Computed values

compound  space group  system  method  remark  result
monoclinic HfO2  P21/c  W on Hf's site next to Y on Hf's site  HSE06  shallow levels aren't counted  highest stable charge 1 e; lowest stable charge -2 e
4H-SiC  -  defect pair of interstitial C and O at an interstitial site (C_i–O_i)  HSE06  shallow levels aren't counted  highest stable charge 2 e; lowest stable charge -2 e
Si  -  defect pair of Zn on a lattice site and F at an interstitial site (Zn_Si–F_i)  HSE06  shallow levels aren't counted  highest stable charge 1 e; lowest stable charge -1 e
wurtzite GaN  P63mc  As on N's site next to interstitial N  HSE06  As_N–N_i(+3) has rearranged away from the named sites; shallow levels aren't counted  highest stable charge 3 e